{"formula": "monoclinic AlInGa₄P₄As₂", "sg": "Cm, No. 8", "case": "under biaxial strain of -1% in the (100) plane", "xc": "MACE-MPA-0 (machine-learned potential)", "E_strain [meV/atom]": 2.253, "avg. in-plane stress (+ = tension) [GPa]": -1.639}
{"formula": "PX-phase lead titanium oxide", "case": "under biaxial strain of -1.5% in the (110) plane", "xc": "PBE0", "remark": "doubtful: it includes the strain energy of another functional's geometry", "E_strain [meV/atom]": -0.395}
{"formula": "orthorhombic hafnium zirconium nitride (HfZrN₂)", "sg": "Pmma, No. 51", "case": "ε_biax = -3.6% in the (010) plane, all other strains zero", "xc": "PET-MAD-S 1.6 (machine-learned potential)", "E_strain [meV/atom]": 61.15, "avg. in-plane stress (+ = tension) [GPa]": -25.44}
{"formula": "trigonal WSiC₂", "sg": "P3m1, No. 156", "case": "under biaxial strain of -1.2% in the (0001) plane", "xc": "DFT (r2SCAN)", "remark": "doubtful: it includes the strain energy of another functional's geometry", "E_strain [meV/atom]": 9.412}
{"formula": "tetragonal CeVO₄ (cerium(III) vanadate)", "sg": "I4₁/amd, No. 141", "case": "ε_biax = +1.6% in the (100) plane, all other strains zero", "xc": "SevenNet-l3i5 (machine-learned potential)", "E_strain [meV/atom]": 6.343, "avg. in-plane stress (+ = tension) [GPa]": 4.096}
{"formula": "SiC", "sg": "R-3m", "case": "+1.6% uniaxial strain along [11-20], other dimensions held", "xc": "SevenNet-l3i5 (machine-learned potential)", "E_strain [meV/atom]": 3.394, "applied uniaxial stress (σ > 0 for tension) [GPa]": 5.967}
{"formula": "tetragonal CuAlSiSe₄", "sg": "I-4, No. 82", "case": "under biaxial strain of -1.5% in the (001) plane", "xc": "DFT (PBE)", "E_strain [meV/atom]": 2.085, "avg. in-plane stress (+ = tension) [GPa]": -1.007}
{"formula": "C", "sg": "Fd-3m", "case": "+1% biaxial strain in the (110) plane", "xc": "PET-OMat-S+D3(BJ) (machine-learned potential)", "E_strain [meV/atom]": 4.183, "avg. in-plane stress (+ = tension) [GPa]": 11.64}